Simulation summary

[DFT-r2SCAN] CaPd(BO3)2 [R-3]: energy above hull = 20 meV/atom, cohesive energy = 5.74 eV/atom, density = 4.16 g/cm³